DFT results

Ba/Nb co-doped tetragonal HfO$_{2}$ (P42/nmc) with 3.12% Ba and 6.25% Nb on the cation sites, stress-free, one quasi-random Hf29Nb2BaO64 cell by r2SCAN+rVV10 (remark: the tetragonal cell is distorted, and is tetragonal only on average) → mass density ρ 10.104 g/cm3, effective frequency of the polar lattice vibrations 252 cm^-1
reaction Rh(CH2CHCHCH2)(Cp)* → Rh(cyclo[CCHCHCHCH])(CH2CHCHCH2)* + H* on Rh(211) by RPBE//rev-vdW-DF2 → forward barrier E$_{a}$,fwd, referenced to the adsorbed reactant 0.59 eV, saddle-point energy with respect to the gaseous reactant -0.66 eV
SiN(C(CH3)(NCH3))(CH3) adsorbed on Si-terminated IrSi(011) (axes b < a < c) by rev-vdW-DF2 → q$_{Bader}$(ads) 0.47 e, ΔΦ$_{ads}$ at an area of 1.57 nm² per adsorbate -1.38 eV, highest harmonic wavenumber of the adsorbate 3081 cm^-1
transition state of the gas-phase silylation Ru(dmpd)2 + SiH4 → Ru(SiH3)(dmpd) + Hdmpd, singlet path; Hdmpd: 2,4-dimethyl-1,3-pentadiene, dmpd: 2,4-dimethylpentadienyl by ωB97X-D3(BJ) → r_H–C (forming bond) 1.57 Å, Mayer bond order of the forming H-C bond 0.29